First-principles data

Formula & Space group & Method & Result \\
\hline
monoclinic Co$_{9}$O$_{10}$ & C2, No. 5 & r²SCAN+U & density 4.90 g/cm³; energy above competing phases 110 meV/atom \\
monoclinic Bi$_{2}$SrNa$_{2}$O$_{5}$ & C2, No. 5 & r²SCAN+rVV10 & density 6.69 g/cm³; cohesive energy 4.15 eV/atom \\
trigonal CrNiNaCl$_{6}$ & P$\bar{3}$1c, No. 163 & PBE & density 3.08 g/cm³; energy above competing phases 145 meV/atom; cohesive energy 3.08 eV/atom \\
hexagonal Os$_{3}$WTa$_{2}$ & P6$_{3}$/mmc, No. 194 & r2SCAN & density 19.16 g/cm³; energy above competing phases 158 meV/atom; cohesive energy 8.15 eV/atom; states at Fermi level 1.11 per eV per atom \\
orthorhombic V$_{2}$CeO$_{7}$ & Cmc2$_{1}$, No. 36 & r2SCAN & density 4.89 g/cm³; energy above competing phases 89 meV/atom; cohesive energy 6.09 eV/atom \\
triclinic Mn$_{4}$CuGe$_{3}$O$_{12}$ & P1, No. 1 & r2SCAN & density 5.66 g/cm³; energy above competing phases 67 meV/atom; cohesive energy 4.92 eV/atom; states at Fermi level 0.28 per eV per atom \\
monoclinic Pb$_{3}$S$_{2}$I$_{2}$ & C2/m, No. 12 & rev-vdW-DF2 & density 6.46 g/cm³; energy above competing phases 27 meV/atom \\
orthorhombic W$_{2}$NaO$_{6}$ & Cmcm, No. 63 & r²SCAN+U & density 7.19 g/cm³; energy above competing phases 96 meV/atom; states at Fermi level 0.10 per eV per atom \\